Calculated properties

Task: estimate the r2SCAN result for a dilute Ir solute in L10 FePt (space group P4/mmm) (remark: it replaces Pt; with a chemical potential of -0.61 eV for the replaced atom).
Answer: heat of solution from its element 0.02 eV

Q: What does HSE06 give for Al_i migration in 3C-SiC (space group F-43m, #216) (q=+3)?
A: The migration barrier (in all three dimensions) is 3.09 eV.

Task: estimate the HSE06 result for the point defect V_Ag in chalcopyrite AgGaS2.
Answer: transition level above valence band (0/-1) 0.11 eV and transition level below conduction band (0/-1) 2.14 eV

Task: estimate the r2SCAN with HSE06 band edges result for the point defect Sn_Mg in olivine-type Mg2SnS4 (site at 0 0 0, multiplicity 4, Wyckoff letter a) (remark: further charges may be stable).
Answer: emission width at 300 K (electron capture at charge +2) 0.41 eV

Q: What does r2SCAN give for a La4 N2 S1 Se2(010) slab (space group C2/m, #12) (La4 N2 S1 Se2 termination above La4 N2 S1 Se2, from the bulk band edges)?
A: The ionization energy is 3.7 eV.

Task: estimate the r2SCAN result for a dilute Se solute in C14 TiFe2 (remark: it replaces Fe; with a chemical potential of -0.18 eV for the replaced atom).
Answer: heat of solution from its element -0.55 eV

Task: estimate the r2SCAN result for the (110) surface of Cu2MgSiS4 (space group Pmn21) (ending in MgS over CuS, from the bulk band edges).
Answer: electron affinity 2.8 eV

Q: What does r2SCAN+rVV10 with HSE06 band edges give for the point defect Ga_Cu in Cu1 Ga1 La2 Se5 (space group Cmc21, #36) (remark: further charges may be stable)?
A: The unpaired electrons (charge +2) is 0.00, the unpaired electrons (charge +1) is 1 and the unpaired electrons (charge 0) is 0.00.